[DFT-r2SCAN] ZrPtS2Se2, sheet (remark: without LO-TO splitting): highest optical phonon frequency at Γ = 371 1/cm